First-principles data

| Crystal | System | Theory | Remark | ⁶⁹Ga quadrupole coupling constant [MHz] | net spin within the atom's Voronoi cell [electrons] |
|---|---|---|---|---|---|
| hexagonal GaN | technetium dopant on a gallium site, charge +2, spin 1, about C3v symmetry, nucleus: Ga with 4 N at 1.94 to 1.96 Å, 5.53 Å from the atom with the most spin, mean of 3 alike | DD-PBE0 on HSE06 geometries | - | 5.86 | 0.000 |
| β-Ga2O3 | defect pair of an iron dopant on a gallium site and a magnesium dopant on a gallium site, charge +1, spin 3/2, on the Ga site with 6 O at a mean 2.00 Å and the Ga site with 6 O at a mean 2.00 Å, about C1 symmetry, nucleus: Ga with 6 O at 1.92 to 2.12 Å, 3.09 Å from the atom with the most spin | r2SCAN on HSE06 geometries | the ground state is unsure | 17.0 | 0.003 |